Computed values

compound	theory	remark	distance from the Cl atom to its nearest neighbour, Pt (charge -1) [Å]	Bader charge of the Cl atom (charge -1) [e]
Cl_Se point defect in suspended monolayer 1T-PtSe2	HSE06 hybrid DFT	such sites, shapes and spins missed their lab check	2.39	-0.49